Q: What does HSE06-D3(BJ)//r²SCAN+rVV10 give for octylphosphonic acid adsorbed on amorphous Si3N4 film surface with NH2 and NH site densities of 4.3 and 4.3 nm⁻², respectively (2.33 nm² cell) (remark: not checked against measurements; one patch of a glass that a learned potential made; the slab has a lower form)?
A: The E_ads of the molecule (negative = bound) is -2.05 eV.

Task: estimate the r²SCAN+rVV10 result for TiCl4 adsorbed on a full inhibitor layer of bis(dimethylamino)dimethylsilane (bound by SiMe2(NMe2)2 → SiC4H12N* + C2H6N*; 1.1 per nm²), less one molecule per cell, on clean TiN(100) (1.78 nm² cell) (remark: not checked against measurements; its electronic state is in doubt).
Answer: E_ads of the molecule (negative = bound) -4.51 eV

Q: What does rev-vdW-DF2//r²SCAN+rVV10 give for bis(tert-butylimido)bis(dimethylamido)molybdenum adsorbed on a full inhibitor layer of butanethiol (bound by BuSH → C4H9S* + ½ H2; 5.9 per nm²), less one molecule per cell, on Mo(110) (clean surface) (1.54 nm² cell) (remark: not checked against measurements; its electronic state is in doubt)?
A: The E_ads of the molecule (negative = bound) is -0.68 eV.

Task: estimate the rev-vdW-DF2//r²SCAN+rVV10 result for H2 adsorbed on amorphous SiO2 with 4.1 OH per nm², carrying the product of O-H* + Mo(PhEt)2 → O-Mo(PhEt)(PhEt·H)* (1.45 nm² cell) (remark: not checked against measurements; one patch of a glass that a learned potential made; the precursor's own reaction is doubtful; the slab has a lower form).
Answer: E_ads of the molecule (negative = bound) -0.08 eV

Task: estimate the r²SCAN+rVV10 result for bis(cyclopentadienyl)dimethylhafnium adsorbed on a full inhibitor layer of acetylacetone (enol) (bound by Hacac → C5H7O2* + ½ H2; 2.7 per nm²), less one molecule per cell, on W(110) (clean surface) (1.48 nm² cell) (remark: not checked against measurements).
Answer: E_ads of the molecule (negative = bound) -1.90 eV

Q: What does r²SCAN+rVV10 give for bis(ethylcyclopentadienyl)ruthenium adsorbed on a full inhibitor layer of iodoethane (bound by EtI → C2H4* + I* + ½ H2; 2.5 per nm²), less one molecule per cell, on bare Ru(0001) (1.57 nm² cell) (remark: not checked against measurements)?
A: The E_ads of the molecule (negative = bound) is -1.35 eV.

Q: What does optB88-vdW//r²SCAN+rVV10 give for H2 adsorbed on bare Cu(100) (1.01 nm² cell) (remark: not checked against measurements)?
A: The E_ads of the molecule (negative = bound) is 0.08 eV.

Q: What does ωB97M-V//r²SCAN+rVV10 give for HfCl4 adsorbed on a full inhibitor layer of ethanol (bound by EtOH + OH* → C2H5O* + H2O; 5.9 per nm²), less one molecule per cell, on a-HfO2 with an OH site density of 6.7 sites/nm² (1.19 nm² cell) (remark: not checked against measurements; it binds more strongly between the inhibitors; one patch of a glass that a learned potential made)?
A: The E_ads of the molecule (negative = bound) is -0.67 eV.

Q: What does r²SCAN+rVV10 give for MoO2Cl2 adsorbed on a full inhibitor layer of HCOOH (bound by HCOOH + OH* → CHO2* + H2O; 4.5 per nm²) on a-Al2O3 with an OH site density of 7.2 sites/nm² (1.11 nm² cell) (remark: not checked against measurements; one patch of a glass that a learned potential made; the slab has a lower form)?
A: The E_ads of the molecule (negative = bound) is -1.01 eV.